Simulation summary

Formula & Space group & Theory & Remark & Energy relative to the composition-weighted average of ZnTe and ZnSe in their P4/nmm forms [meV per atom] \\
\hline
ordered ZnTe$_{0.5}$Se$_{0.5}$ & P4mm & HSE06 & doubtful: it includes the strain energy of another functional's geometry & 12.82 \\